{"formula": "anatase TiO2(101) with 7.8 HCl per nm² adsorbed on the clean surface", "case": "1.16 nm² slab cell", "xc": "r2SCAN+rVV10", "remark": "from a provisional projection", "mean Cl-Ti ICOHP (added Cl bonded to 1 Ti) [eV]": -4.19, "mean Cl-Ti bond order ICOBI (added Cl bonded to 1 Ti)": 0.85}